DFT results

[DFT-r2SCAN] Co6GaGe(113) slab (space group P4/mmm, No. 123): γ_surf = 2.03 J/m²
[r²SCAN+rVV10 with HSE06 band edges] rhombohedral Ga2O3(0001) with a Fe2O3(0001) overlayer: valence band offset of the film with respect to the substrate = 0.837 eV, conduction band offset of the film with respect to the substrate = -0.354 eV
[DFT-r2SCAN] AlZr/a-ZrO2 (remark: a learned potential made the glass; this method failed a lab check: effective work function on HfO₂): effective work function of the metal on the dielectric = 3.75 eV
[r²SCAN+rVV10] Ca2Sn(100) with an Al(111) overlayer: minimum atom–atom distance between film and substrate = 2.81 Å, interface dipole barrier = 1.70 eV
[r²SCAN+rVV10 with HSE06 band edges] ZrS2(0001) with a Zn2V2O7(021) overlayer: valence band offset of the film with respect to the substrate = -2.02 eV, conduction band offset of the film with respect to the substrate = -0.240 eV
[r²SCAN+rVV10] Fm-3m Na2O(111) on P63/mmc WSe2(0001): work of separation = 0.319 J/m², minimum atom–atom distance between film and substrate = 3.06 Å, interface dipole barrier = -1.04 eV
[r²SCAN+rVV10] BiGaO3(010) with a Pt(111) overlayer (remark: this method failed a lab check: work of separation): work of separation = 0.706 J/m²
[r²SCAN+rVV10] SrSnO3(010) with a Pd(100) overlayer (remark: this method failed a lab check: work of separation): work of separation = 1.93 J/m²